Computed values

interstitial O near the Al₂SiO₅/GaN(0001) interface, 0.0 Å into the amorphous Al2SiO5 from interface 2, the N face, (000-1), of GaN against Al2SiO5, bonded to 1 Al + 3 Ga at charge +2, bonded to 1 Ga + 2 Si at charge -2 / hybrid DFT (HSE06) (remark: one site in one model; a metastable level; includes a wider rearrangement of the stack; the defect moves or rebonds away from this site; its depth differs with its charge; this method missed its lab check) / transition level above valence band of GaN (+2/+1): 2.81 eV / transition level below conduction band of GaN (+2/+1): 0.40 eV / transition level above valence band of amorphous Al2SiO5 (+2/+1): 3.76 eV / transition level below conduction band of amorphous Al2SiO5 (+2/+1): 1.96 eV
N-vacancy–2H complex near the interface of a Si₃N₄ overlayer on the polar GaN faces, d = 6.0 Å into GaN, interface 2: N-polar GaN(0001̄)/Si₃N₄ / DFT (r2SCAN) (remark: one site in one model; its depth differs with its charge; the same calculation in HSE06 missed its lab check) / transition level above valence band of GaN (+3/+1): 1.19 eV
substitutional N on the O site near the interface of Al₂O₃ on GaN(0001), depth 4.6 Å in a-Al₂O₃ from interface 2 with the N face (0001̄) of GaN, site with 3 Al neighbours / HISS (remark: one site in one model; the same calculation in HSE06 missed its lab check) / transition level above valence band of GaN (+1/0): 1.46 eV / transition level above valence band of GaN (0/-1): 2.23 eV
interstitial O near the interface of SiO₂ on the polar faces of GaN, 3.0 Å into the GaN from interface 1, the Ga face, (0001), of GaN against SiO2, bonded to 4 Ga at charge +2, bonded to 3 Ga + 1 N at charge 0 / hybrid DFT (HSE06) (remark: one site in one model; includes a wider rearrangement of the stack; the defect moves or rebonds away from this site; this method missed its lab check) / transition level above valence band of GaN (+2/+1): 1.37 eV / transition level below conduction band of GaN (+2/+1): 1.84 eV / transition level above valence band of amorphous SiO2 (+2/+1): 2.40 eV / transition level below conduction band of amorphous SiO2 (+2/+1): 5.07 eV / transition level above valence band of GaN (+1/0): 2.33 eV / transition level below conduction band of GaN (+1/0): 0.88 eV